1. body-centered cubic elemental tin: MS2 (remark: doubtful) density of states within about 0.4 eV of the Fermi level 0.512 states/eV per atom
2. A15 trivanadium silicide: r2SCAN+rVV10 density of states within about 0.4 eV of the Fermi level 1.181 states/eV per atom
3. TaWMoP3 (#156), neutral V_Ta, 24-atom cell: optB88-vdW density of states within about 0.4 eV of the Fermi level 0.355 states/eV per atom
4. Co3NiSi4 (R3): RPBE density of states within about 0.4 eV of the Fermi level 0.352 states/eV per atom
5. MoRu (#187), Cr_Mo, 1 in 18: r2SCAN+rVV10 density of states within about 0.4 eV of the Fermi level 0.903 states/eV per atom
6. HfNbCN (P4/mmm), neutral N vacancy, 32-atom cell: PBE density of states within about 0.4 eV of the Fermi level 0.365 states/eV per atom
7. TiMoAl6 (C2/m), neutral N interstitial, 24-atom cell: r2SCAN density of states within about 0.4 eV of the Fermi level 0.314 states/eV per atom
8. AuAg9In2 (#123), neutral Au_In, 24-atom cell: r2SCAN+D3(BJ) (remark: doubtful) density of states within about 0.4 eV of the Fermi level 0.254 states/eV per atom
9. AuInO2 (#166), neutral Au_In, 28-atom cell: r2SCAN+rVV10 density of states within about 0.4 eV of the Fermi level 0.280 states/eV per atom
10. HfTi3N4 (Cmmm), under +1% of biaxial strain in the (001) plane ({110} on the underlying cubic axes): r2SCAN density of states within about 0.4 eV of the Fermi level 0.415 states/eV per atom
11. CdNi2O4 (#227): LDA density of states within about 0.4 eV of the Fermi level 0.621 states/eV per atom, spin polarisation near the Fermi level 49.01 %, largest spin moment on one atom 0.595 μB
12. MoVS3Se (#156), Fe_V, 1 in 4: PBE+D3(BJ) density of states within about 0.4 eV of the Fermi level 0.189 states/eV per atom, net spin moment of the cell 0.001 μB, largest spin moment on one atom 0.001 μB